DFT results

| compound | space group | functional | cell volume per atom [A^3/atom] |
|---|---|---|---|
| Mo4Cr | I4/m | r2SCAN meta-GGA | 14.9 |